Computed values

MnIn2SnO6 [R3], at 600 K / r²SCAN+U / third-order force as a percentage of the second-order force for classical thermal displacements: 22 / percentage contribution of four-phonon processes to the scattering of heat-carrying phonons: 9 / percentage contribution of tunneling to thermal conductivity: 10
PbBi2Nb2O9 [Cmc21, orthorhombic], temperature: 300 K / r2SCAN / third-order force as a percentage of the second-order force for classical thermal displacements: 15 / percentage contribution of four-phonon processes to the scattering of heat-carrying phonons: 17 / percentage contribution of tunneling to thermal conductivity: 57
Sr3Ca5Te8 [R-3m, rhombohedral], temperature: 600 K / r²SCAN+rVV10 / third-order force as a percentage of the second-order force for classical thermal displacements: 28 / percentage contribution of four-phonon processes to the scattering of heat-carrying phonons: 16
PrSbO4 [P21/c, monoclinic], temperature: 600 K / r2SCAN / third-order force as a percentage of the second-order force for classical thermal displacements: 20 / percentage contribution of four-phonon processes to the scattering of heat-carrying phonons: 16 / percentage contribution of tunneling to thermal conductivity: 28